Simulation summary

- an extra F atom in amorphous Hf41Si11N48, in one cell, at the most stable site, with nearby atoms Hf 2.10, Hf 2.15, N 2.67 Å away, without zero-point energy: PBEsol on rescaled r2SCAN geometries (remark: not checked against measurements; a learned potential made the glass) solution energy per atom at the most stable site relative to F₂ gas -5.42 eV
- one fluorine atom introduced into the amorphous W₆₄B₂₀N₁₆ structure, average over simulation cells, zero-point energy not included: PBEsol on rescaled r2SCAN geometries (remark: not checked against measurements; a most stable site has a host atom moved to another place, and a lower one may have been missed; a site's energy may be too low, if the glass itself settled; a cell of the glass isn't fully settled; a learned potential made the glass) solution energy per atom at the most stable site relative to F₂ gas -2.28 eV
- one fluorine atom introduced into the amorphous Ta₄N structure, single structural model, most stable position, neighboring tantalum atoms at 2.21, 2.23, 2.49 and 2.55 Å, no zero-point correction: RPBE on rescaled r2SCAN geometries (remark: not checked against measurements; a most stable site has a host atom moved to another place, and a lower one may have been missed; a learned potential made the glass) solution energy per atom at the most stable site relative to F₂ gas -2.69 eV
- one carbon atom introduced into the amorphous Ru₈₀P₂₀ structure, single cell, lowest-energy configuration, local environment Ru (1.94, 1.98, 2.05, 2.10, 2.15, 2.37 Å), no ZPE: r²SCAN (remark: not checked against measurements; a learned potential made the glass) dissolution energy at the most stable site, per atom, with diamond as reference 0.70 eV
- one nitrogen atom introduced into the amorphous Ti₃₅Al₁₅N₅₀ structure, in one cell, at the most stable site, with nearby atoms Al 1.98, Al 2.01, Ti 2.13, Ti 2.38, Ti 2.46, Ti 2.69, Ti 2.70 Å away, without zero-point energy: r²SCAN (remark: not checked against measurements; a learned potential made the glass) solution energy per atom at the most stable site relative to N₂ gas -2.17 eV
- one nitrogen atom introduced into the amorphous W₃₆Si₁₄N₅₀ structure, average over simulation cells, zero-point energy not included: r²SCAN (remark: not checked against measurements; the glass itself settled at a site, which makes this unsure; a learned potential made the glass) solution energy per atom at the most stable site relative to N₂ gas -1.56 eV
- one boron atom introduced into the amorphous Al₆₀Ti₄₀ structure, in one cell, at the most stable site, with nearby atoms Al 2.19, Al 2.23, Ti 2.31, Ti 2.32, Al 2.37, Ti 2.38, Ti 2.60 Å away, without zero-point energy: RPBE on rescaled r2SCAN geometries (remark: not checked against measurements; a learned potential made the glass) per-atom solution energy at the ground-state site, relative to α-rhombohedral boron -0.76 eV
- one oxygen atom introduced into the amorphous VN structure, begun with parallel moments, in one cell, at the most stable site, with nearby atoms V 1.92, V 1.95, V 2.00, V 2.08 Å away, without zero-point energy: GGA-PBEsol (remark: not checked against measurements; the glass itself settled at a site, which makes this unsure; a learned potential made the glass) ΔE_sol per atom from triplet O₂(g) at the lowest-energy site -2.98 eV
- one argon atom introduced into the amorphous Ti₃₇Al₂₇C₃₆ structure, average over simulation cells, zero-point energy not included: PBEsol on rescaled r2SCAN geometries (remark: not checked against measurements; a site's energy may be too low, if the glass itself settled; a most stable site has a host atom moved to another place, and a lower one may have been missed; the glass itself settled at a site, which makes this unsure; a learned potential made the glass) ΔE_sol,min per atom (Ar gas reference) 3.49 eV
- an extra S atom in amorphous WN, mean over cells, without zero-point energy: PBEsol on rescaled r2SCAN geometries (remark: not checked against measurements; the glass itself settled at a site, which makes this unsure; a most stable site has a host atom moved to another place, and a lower one may have been missed; a learned potential made the glass) ΔE_sol per atom from triplet S₂(g) at the lowest-energy site -1.28 eV
- one sulfur atom introduced into the amorphous Ta₂N structure, one cell, deepest site, nearby atoms: Ta (2.51, 2.52, 2.52, 2.56, 2.61 Å), ZPE omitted: r²SCAN (remark: not checked against measurements; a most stable site has a host atom moved to another place, and a lower one may have been missed; a learned potential made the glass) ΔE_sol per atom from triplet S₂(g) at the lowest-energy site -3.37 eV
- one oxygen atom introduced into the amorphous Ti₄₇N₃₃O₂₀ structure, single structural model, most stable position, neighboring titanium atoms at 1.97, 1.98, 2.08 and 2.19 Å, no zero-point correction: r²SCAN (remark: not checked against measurements; the glass itself settled at a site, which makes this unsure; a most stable site has a host atom moved to another place, and a lower one may have been missed; a learned potential made the glass) ΔE_sol per atom from triplet O₂(g) at the lowest-energy site -5.35 eV